Calculated properties

Crystal & Symmetry & Case & Theory & Remark & Result \\
\hline
C-type yttrium oxide & - & point defect $\mathrm{Al_{Y}}$, 8a site, CN = 6 (O), d$_{avg}$ = 2.28 Å & DD-RSH-CAM & this charge state isn't settled & shortest Al–O bond length, q = 0 2.04 Å; Al off-site displacement, q = 0 0.01 Å; shortest Al–O bond length, q = -1 1.94 Å; Al off-site displacement, q = -1 0.03 Å; shortest Al–O bond length, q = -2 1.82 Å; Al off-site displacement, q = -2 1.28 Å \\
ordered Hf$_{0.5}$Zr$_{0.5}$O$_2$ & P2$_1$, no. 4 & point defect $\mathrm{Al_{Hf}}$, ordered phase of the alloy & HSE06 & - & shortest Al–O bond length, q = +1 1.82 Å; Al off-site displacement, q = +1 0.45 Å; shortest Al–O bond length, q = -1 1.90 Å; Al off-site displacement, q = -1 0.27 Å \\
tetragonal zirconia & - & point defect $\mathrm{Al_{Zr}}$ & HSE06 & this charge state isn't settled & shortest Al–O bond length, q = +3 1.81 Å; Al off-site displacement, q = +3 0.77 Å; shortest Al–O bond length, q = +1 1.82 Å; Al off-site displacement, q = +1 0.56 Å; shortest Al–O bond length, q = -1 1.84 Å; Al off-site displacement, q = -1 0.00 Å \\
monoclinic hafnium oxide & - & point defect $\mathrm{Al_{i}}$ & r2SCAN & this charge state isn't settled & shortest Al–O bond length, q = -1 1.96 Å \\